First-principles data

| crystal | space group | theory | volume [Å³ per atom] |
|---|---|---|---|
| V2HfN3 | P2/c, #13 | DFT (r2SCAN) | 10.1 |
| Ta2Zn2LiF15 | R-3c, #167 | DFT (r2SCAN) | 13.6 |
| SnSi9 | P-1 | r2SCAN+rVV10 | 21.2 |
| Ti5Pb18TeO36 | Cm, #8 | r2SCAN+rVV10 | 15.8 |